Calculated properties

amorphous In-Ga-Zn oxide (In:Ga:Zn = 3:2:1), Zn atom (with a share of the trapped electrons; neighbours O at 1.96, 2.06 and 2.16 Å; nearest metal Ga at 2.33 Å; 1.83 Å from the defect) at an O vacancy holding one H (charge -1; as H on metal; the missing O was bonded to 1 In, 1 Ga and 2 Zn; nearest metals Ga at 1.8 Å, Zn at 1.8 Å, In at 2.4 Å, Zn at 2.4 Å and Ga at 2.6 Å) by r²SCAN (remark: not checked against measurements; a learned potential made the glass; it may ionize in a larger cell; metals trap two of the electrons, and in HSE06 such forms are almost never as stable as charge +1; without the cell's charged background, about 0.2 eV higher per unit of positive charge; with the core hole its sign may differ) -> initial-state ΔBE(Zn 1s) vs. the Zn mean in the defect-free film 0.58 eV, Zn 1s binding energy shift without final-state effects, relative to the same atom in the absence of the defect 0.21 eV
amorphous In-Ga-Zn oxide (In:Ga:Zn = 1:3:6), Zn atom (bonded to 4 O; 3.63 Å from the defect) at an O vacancy holding one H (charge +1; as H on metal; the missing O was bonded to 4 Zn; nearest metals Zn at 2.0 Å, Zn at 2.0 Å, Zn at 2.9 Å, Zn at 2.9 Å and Zn at 3.3 Å) by r²SCAN (remark: not checked against measurements; a learned potential made the glass; without the cell's charged background, about 0.2 eV higher per unit of positive charge; with the core hole its sign may differ) -> initial-state ΔBE(Zn 1s) vs. the Zn mean in the defect-free film 0.01 eV, Zn 1s binding energy shift without final-state effects, relative to the same atom in the absence of the defect 0.01 eV